Computed values

[r²SCAN on HSE06 geometries] ordered Hf₀.₅Zr₀.₅O₂ (Pc), tungsten replacing hafnium (WHf), polar orthorhombic phase, Hf and Zr in alternate (001) planes, charge -2, spin 1, about C1 symmetry, nucleus: Zr with 7 O at 2.06 to 2.33 Å and 1 W at 2.87 Å, 2.87 Å from the atom with the most spin (remark: hardly checked against measurements for such a metal; this charge is never the stable one; the isotropic part is numerically unsure by about 3 MHz; the isotropic part lacks core polarization; in a test radical the isotropic part was over 25% off the all-electron value): ⁹¹Zr Fermi contact term A_iso = 3.27 MHz
[HSE] monoclinic zirconium oxide (P2₁/c), aluminum-hafnium pair (AlZr–HfZr), charge 0, spin 1/2, about C1 symmetry, nucleus: Zr with 7 O at 2.03 to 2.33 Å, 2.33 Å from the atom with the most spin (remark: a lower, rearranged state exists; the isotropic part is numerically unsure by about 3 MHz; the isotropic part lacks core polarization): ⁹¹Zr Fermi contact term A_iso = 9.07 MHz
[HSE] zirconium(IV) silicate (I4₁/amd), aluminum-phosphorus pair (AlSi–PSi), charge +1, spin 1/2, about Cs symmetry, nucleus: Zr with 8 O at 2.12 to 2.34 Å, 2.34 Å from the atom with the most spin (remark: the isotropic part is numerically unsure by about 3 MHz; the isotropic part lacks core polarization): ⁹¹Zr Fermi contact term A_iso = 7.43 MHz